DFT results

Calculations on Cu3Mg5N6Ta (C2) with HSE06 yield a calculated band-gap energy of 2.18 eV.
With HSE06, we obtain for NbO10V3 (P2_1) a calculated direct band gap of 3.16 eV.